Simulation summary

SCAN run on WReS3Te in P3m1 (remark: doubtful: it includes the strain energy of another functional's geometry) finished: energy of formation = -0.31 eV/atom
RPBE+D3 run on B4N3P in P-6m2 finished: energy of formation = -0.17 eV/atom
r²SCAN+rVV10 run on WTiMo2Te8 in Pm (remark: doubtful: it includes the strain energy of another functional's geometry) finished: energy of formation = -0.31 eV/atom
SevenNet-0 (machine-learned potential) run on Cd3BN3 in P4/mmm finished: energy of formation = 0.13 eV/atom
PBE+D3(BJ) run on TaHfS2Se2 in P3m1 finished: energy of formation = -1.13 eV/atom
LAK run on ordered Hf0.5Zr0.5N in P-6m2 finished: energy of formation = -1.80 eV/atom
DFT-PBE run on ordered NiGe0.25Si0.75 in Pm (remark: doubtful: it includes the strain energy of another functional's geometry) finished: energy of formation = -0.44 eV/atom
MACE-MPA-0 (machine-learned potential) run on GaAl2Sb3 in Cc finished: energy of formation = -0.17 eV/atom
PW91 run on Sn2Ge5Si5 in P1 finished: energy of formation = 0.10 eV/atom
DFT-PBEsol run on calcium pyrotantalate (Ca2Ta2O7) in Fd-3m finished: energy of formation = -3.12 eV/atom
rSCAN run on trirutile cobalt antimonate (remark: doubtful: it includes the strain energy of another functional's geometry) finished: energy of formation = -1.60 eV/atom
r²SCAN+rVV10 run on Ge2SnSe2Te in Imm2 (remark: doubtful: it includes the strain energy of another functional's geometry) finished: energy of formation = -0.20 eV/atom
PW91 run on ordered Ti0.5Hf0.5C in P4/mmm finished: energy of formation = -0.89 eV/atom
DFT (LDA) run on CaCu5-type YCu5 (remark: doubtful: it includes the strain energy of another functional's geometry) finished: energy of formation = -0.19 eV/atom
DFT-PBE run on Sr2HfTaO6 in I4/m (remark: doubtful: it includes the strain energy of another functional's geometry) finished: energy of formation = -3.16 eV/atom
DFT-PBEsol run on Ga4Al3As7 in Cm, 43% unlike-species pairs, Cm ordering (remark: doubtful: it includes the strain energy of another functional's geometry) finished: energy of formation = -0.36 eV/atom
SevenNet-0 (machine-learned potential) run on Ba3Mg2ZnB3O9F3 in R3 finished: energy of formation = -2.86 eV/atom
r²SCAN+D3(BJ) run on ZrReS2Te2 in P-6m2 (remark: doubtful: it includes the strain energy of another functional's geometry) finished: energy of formation = -0.48 eV/atom
WC run on Hf3SnO8 in Pmmm (remark: doubtful: it includes the strain energy of another functional's geometry) finished: energy of formation = -2.98 eV/atom
DFT-PBE run on MnFeC2O6 in R-3 finished: energy of formation = -1.33 eV/atom
PW91 run on InNaO in P4/mmm finished: energy of formation = -1.03 eV/atom
PBE+D3(BJ) run on NbWMo2S8 in P3m1 finished: energy of formation = -1.02 eV/atom
DFT (LDA) run on L12 PdCu3 in Pm-3m finished: energy of formation = -0.10 eV/atom
PW91 run on ordered In0.75Al0.25N in P3m1 (remark: doubtful: it includes the strain energy of another functional's geometry) finished: energy of formation = -0.23 eV/atom